Computed values

1. the gas-phase ligand exchange VCl4 + SiH3N(CH3)2 → V(N(CH3)2)Cl3 + SiH3Cl: transition-state theory with Eckart tunneling on ωB97M-V//ωB97X-D3(BJ) (remark: not checked against measurements) log10(k∞/k_coll) at 100 °C -9.8, log10(k∞/k_coll) at 200 °C -9.1, log10(k∞/k_coll) at 300 °C -8.6, log10(k∞/k_coll) at 400 °C -8.2